Computed values

Sc2HfNbO [P4/mmm] was studied in r2SCAN, where its formation energy per atom equals -1.2 eV atom⁻¹.